Computed values

crystal	space group	case	method	remark	result
amorphous multicomponent oxide with In, Ga and Zn cations in a mole ratio of 1:1:2	-	O atom (bonded to 1 Ga and 3 Zn; to 3 Zn without the defect; 3.56 Å from the defect) at interstitial H (charge +1; as a hydroxyl; nearest metals Ga at 2.5 Å, In at 2.7 Å, Zn at 2.7 Å, Zn at 2.7 Å and Zn at 2.9 Å)	r2SCAN	not checked against measurements; a learned potential made the glass; without the cell's charged background, about 0.2 eV higher per unit of positive charge; with the core hole its sign may differ	O 1s binding energy shift in the initial-state approximation, relative to the O mean in the pristine film 0.36 eV; defect-induced initial-state shift in the O 1s binding energy of the same atom 1.09 eV
MgO (magnesium oxide)	-	Ga–H defect pair (Ga_Mg–H_i), charge -1, spin 1/2, about C3v symmetry, nucleus: Ga with 1 H at 1.61 Å, part of the defect and with the most spin	r²SCAN on HSE06 geometries	this charge is never the stable one; the isotropic part lacks core polarization; in a test radical the isotropic part was over 25% off the all-electron value	isotropic hf interaction constant a of ⁶⁹Ga 7340 MHz; ⁶⁹Ga anisotropic hyperfine parameter b (A∥ = a + 2b) 18.9 MHz
CO adsorbed on Si-terminated MnP-type RhSi(011) (axes b < a < c) precovered with 15.2 Si per nm²	-	1.58 nm² cell	rev-vdW-DF2	this method missed its lab check on clean surfaces; the surface itself rearranges	adsorption energy E_ads (negative = bound) -0.79 eV; E_ads − E_ads(clean surface), positive if weaker 0.49 eV
4H-silicon carbide	-	Cl–P defect pair (Cl_C–P_Si), 4H polytype, charge +1, spin 1/2, on the hexagonal site of C and the hexagonal site of Si, about Cs symmetry, nucleus: Si with 3 C at 1.83 Å and 1 Cl at 2.46 Å, with the most spin	PBEsol on HSE06 geometries	the isotropic part lacks core polarization	²⁹Si isotropic hyperfine coupling constant -73.5 MHz; anisotropic part b of the silicon-29 hyperfine interaction (where A∥ = a + 2b) -35.0 MHz
amorphous In-Ga oxide (In:Ga = 2:1)	-	In atom (bonded to 6 O; 2.30 Å from the defect) at an O vacancy (charge +2; the missing O was bonded to 4 In; nearest metals In at 2.3 Å, In at 2.4 Å, In at 2.5 Å, In at 2.8 Å and In at 3.0 Å)	r2SCAN	such values missed their lab check, which had only other elements; a learned potential made the glass	indium-115 quadrupolar coupling C_Q 245 MHz; asymmetry parameter η of the electric field gradient tensor 0.52
gas-phase oxidative addition Rh(EtCp)(CO) + H2S → RhH(EtCp)(SH)(CO)	-	-	ωB97X-D3(BJ)	-	entropy of reaction at 298 K and 1 bar -162.6 J/(mol K); ΔZPE_rxn 12.0 kJ mol⁻¹
YF3(010) with one added YF3 unit	-	added Y atom (originally bonded to 6 F) carrying 1 acac (the surface has 1 F fewer), 1.66 nm² cell	r²SCAN+rVV10	-	Y Bader charge 2.36 e; total ligand charge by Bader partitioning -0.74 e; Δz(Y), outward positive -0.02 Å; d_min(Y–surface) 2.12 Å; number of unbroken bonds between the Y atom and the surface 5
the reaction Hf(N(CH3)2)3(NH3)(Cp)* → Hf(N(CH3)2)2(NH3)(Cp)* + N(CH3)2* on Hf/N-terminated HfN(100)	-	-	harmonic transition-state theory on RPBE//rev-vdW-DF2	-	log10 of the rate constant of the forward reaction in s⁻¹ at 200 °C 5.2; log10 of the rate constant of the forward reaction in s⁻¹ at 300 °C 6.6; log10 of the rate constant of the forward reaction in s⁻¹ at 400 °C 7.6; log10 of the reverse reaction rate per site in s⁻¹ at unit coverages and 300 °C -1.4
zinc blende Al0.75Sc0.25N with As on 2.08% of the anion sites	-	zero pressure, one Al36Sc12N47As SQS	r²SCAN+rVV10	not checked against measurements	energy difference from the wurtzite phase, E − E_wurtzite 100.8 meV per formula unit
pristine NiSi(010) in the Pnma setting with b as the smallest lattice parameter	-	surface Si atom (bonded to 4 Ni and Si, and to N of the adsorbate; level with the adsorbate-free surface's top heavy atom) beside intact adsorbed MeNH2, 0.89 nm⁻² coverage	RPBE ΔSCF on r²SCAN+rVV10 geometries	its lab check passed, but had no case like this; the thin slab distorts; the surface is metastable, as it has a lower form	binding energy of the Si 2p3/2 photoemission line (zero at the Fermi level, calibrated using one measured line) 99.90 eV; Si 2p3/2 relative binding energy (substrate line set to zero) 0.22 eV
AlN(10-10) with all outermost Al and N atoms singly capped by F and H respectively	-	etch step *NH + HI(g) → I (on 1 Al) + *NH-H (HI splitting its H-I bond), 0.93 nm² slab model	r²SCAN+rVV10	-	out-of-plane dipole change per cell with the reaction products still adsorbed (relative to the surface before reaction, positive outwards) -0.08 e Å
aqueous species Ru(C2HO4)(H2O)5⁺	-	octahedral, singlet, ligand bound by 1 carboxyl O, protonated at carboxyl O; ligand, in any protonation state: oxalate	B3LYP-D4/C-PCM with no outer waters	-	maximum harmonic vibrational wavenumber 3804 cm⁻¹
bond scission in Co(CO)3(NO)* to give Co(CO)3* and NO* on Si-terminated CoSi2(111) with a pre-existing I adlayer of 5.4 atoms per nm²	-	lateral cell area: 1.12 nm²	harmonic transition-state theory on optB88-vdW//rev-vdW-DF2	the same calculation in rev-vdW-DF2 missed its lab check on clean surfaces' barriers; only an estimate, as no saddle converged; may be too fast, as any rise to the separated fragments isn't counted	log10 of the rate constant of the forward reaction in s⁻¹ at 200 °C -1.5; log10 of the rate constant of the forward reaction in s⁻¹ at 300 °C 0.8; log10 of the rate constant of the forward reaction in s⁻¹ at 400 °C 2.4; log10(reaction probability per collision from the gas) at 300 °C, site blocking by the layer ignored -12.4
quartz-type germania	-	Al–vacancy defect pair (Al_Ge–V_O), charge 0, spin 1/2, about C1 symmetry, nucleus: Ge with 4 O at 1.73 to 1.75 Å, 3.17 Å from the atom with the most spin	PBEsol on HSE06 geometries	the isotropic part lacks core polarization	a_iso(⁷³Ge) -29.8 MHz; ⁷³Ge axial hyperfine parameter b (defined by A∥ = a + 2b) -1.09 MHz
amorphous multicomponent oxide with In, Ga and Zn cations in a mole ratio of 3:2:1	-	In atom (with a share of the trapped electrons; neighbours O at 2.05, 2.09 and 2.23 Å; nearest metal Ga at 2.62 Å; 2.1 Å from the defect) at an O vacancy holding one H (charge -1; as H on metal; the missing O was bonded to 2 In, 1 Ga and 1 Zn; nearest metals Ga at 2.1 Å, In at 2.1 Å, Zn at 2.5 Å, In at 2.5 Å and In at 3.6 Å)	r2SCAN	a learned potential made the glass; metals trap two of the electrons, and in HSE06 such forms are almost never as stable as charge +1; includes a lasting rearrangement of the glass	increase in s-electron count within the atomic sphere relative to the same atom without the defect 0.14
a-HfO2 (6.7 F/nm²)	-	Cl atom (bonded to Zr) of intact adsorbed ZrCl4, 0.84 nm⁻² coverage	r²SCAN+rVV10	one small patch, and a learned potential made the glass; the surface is metastable, as it has a lower form; a bond of the surface opens	d_Cl-Zr 2.33 Å; vertical position with respect to the top non-H surface atom prior to adsorption 2.0 Å
pristine (10-10)-oriented slab of wurtzite-phase ZnO	-	Cl atom (bonded to 2 Zn of the surface) of reacted MoO2Cl2 (split into ClMoO2 (on O and Zn) and Cl (on Zn)), 0.75 nm⁻² coverage	r²SCAN+rVV10	other products may be lower	bond length between adsorbate Cl and surface Zn 2.33 Å; vertical position with respect to the top non-H surface atom prior to adsorption 1.8 Å
GaAs (gallium arsenide)	F-43m	interstitial Be at the As core of the 30° Shockley partial, Burgers vector 1/6⟨112⟩, line along ⟨110⟩, glide plane (111), core structure: glide set, with its core atoms paired along the line, one defect per 16.0 Å of line	HSE06 on r²SCAN geometries	not checked against measurements	equilibrium charge state q at the dislocation core for EF = E_VBM + Eg/2 0.00 e; lowest-formation-energy charge state in the bulk crystal, EF at midgap 2 e; ε(+2/0) − E_VBM in the bulk 0.76 eV
amorphous InZnO_x (In/Zn = 1/5)	-	O atom (bonded to 1 In and 3 Zn; 3.64 Å from the defect) at interstitial H (charge -1; as a hydroxyl; nearest metals Zn at 2.4 Å, Zn at 2.5 Å, Zn at 2.7 Å, Zn at 2.8 Å and In at 2.8 Å)	LAK on r²SCAN geometries	such values missed their lab check; a learned potential made the glass; it may ionize in a larger cell; metals trap two of the electrons, and in HSE06 such forms are almost never as stable as charge +1; includes a lasting rearrangement of the glass	¹⁷O QCC (C_Q) 3.28 MHz
BaTiO3	P4mm	tetragonal perovskite structure, in shear on (011) along [100], other stresses relaxed	r2SCAN	this method missed its lab check; in r2SCAN the structure is unstable, or nearly so, even before it's strained; earlier instabilities weren't tested	τ_ideal (true shear stress, first peak) 12.8 GPa
InP (indium phosphide)	-	Na atom occupying an In lattice site (Na_In), charge -1, spin 1/2, about C3v symmetry, nucleus: P with 4 In at 2.56 Å, 3.86 Å from the atom with the most spin, mean of 3 alike	HSE06	the isotropic part lacks core polarization	³¹P Fermi contact hyperfine constant 28.4 MHz; anisotropic part of the ³¹P hyperfine tensor, (A∥ − a_iso)/2 18.6 MHz
GaP (F-43m) with Se replacing 3.12% of the P atoms (7.7×10²⁰ cm⁻³)	-	non-SOC calculation, ordered array of neutral impurities, host at its undoped r2SCAN lattice constants	r2SCAN	the same calculation in HSE06 missed its lab check	calculated band gap change of the undoped host at the same electron concentration in a jellium background -0.009 eV
germanium (100) surface in the 2×1 reconstruction with one fluorine atom at each end of every dimer	-	etch step (*Ge)2(*GeF)GeF + MeOH(g) → (*Ge)2(*GeF)Ge(OCH3) + HF(g) (MeOH replacing F), 1.28 nm² slab model	r²SCAN+rVV10	not checked against measurements	initial-state adsorption energy Ead (negative for binding) -0.80 eV; ΔE_rxn with reactants and products at infinite separation -0.02 eV; reaction energy from separated reactants to adsorbed products -0.72 eV; E_des of the gaseous product 0.70 eV
H2(ads) on NH-precovered Mo(110) with a NH areal density of 12.5 × 10^14 cm⁻²	-	lateral cell area: 1.12 nm²	optB88-vdW//rev-vdW-DF2	the same calculation in rev-vdW-DF2 missed its lab check on clean surfaces	adsorption energy E_ads (negative = bound) -0.12 eV